Within r2SCAN, Zr2Be17 (space group R-3m) is found to have a field gradient Vzz (Zr) of -1.69 ×10²¹ V/m², a field gradient's asymmetry (Zr) of 0.00, a quadrupole coupling size (Zr) of 7.19 MHz and a highest NQR line (Zr) of 2.16 MHz.
NaMgTeI (space group P3m1) was studied in r2SCAN+rVV10, where its quadrupole coupling size (Mg) equals 0.536 MHz, its highest NQR line (Mg) equals 0.161 MHz, its field gradient Vzz (Te) equals -9.29 ×10²¹ V/m², its field gradient's asymmetry (Te) equals 0.00, its field gradient Vzz (I) equals 22.1 ×10²¹ V/m² and its field gradient's asymmetry (I) equals 0.00.
Ti4Ni3Pd2 (space group C2/m) was studied in r2SCAN, where its plasma frequency equals 2.71 eV, its rms Fermi velocity equals 2.32 ×10⁵ m/s, its resistivity times mean free path equals 17.6 ×10⁻¹⁶ Ω m², its lowest plasma frequency equals 2.24 eV, its highest plasma frequency equals 3.05 eV and its resistivity times mean free path along best axis equals 15.0 ×10⁻¹⁶ Ω m².
SnCuCe (space group P6_3/mmc) was studied in r2SCAN, where its field gradient Vzz (Cu) equals 6.13 ×10²¹ V/m², its field gradient's asymmetry (Cu) equals 0.00, its quadrupole coupling size (Cu) equals 32.6 MHz, its highest NQR line (Cu) equals 16.3 MHz, its field gradient Vzz (Sn) equals -2.50 ×10²¹ V/m² and its field gradient's asymmetry (Sn) equals 0.00.
Ag5Mg (space group P-62m) was studied in r2SCAN, where its bulk modulus equals 93 GPa.
Within r2SCAN, Cu3Ni (space group Pnma) is found to have a mean Bader charge (Ni) of -0.08 e and a mean Bader charge (Cu) of 0.03 e.
Within r2SCAN, Ru3PaH (space group Pm-3m) is found to have a plasma frequency of 6.91 eV, a rms Fermi velocity of 6.09 ×10⁵ m/s and a resistivity times mean free path of 6.68 ×10⁻¹⁶ Ω m².
Within r2SCAN+rVV10, Mg6Sb5 (space group R-3c) is found to have a formation energy of -0.34 eV/atom.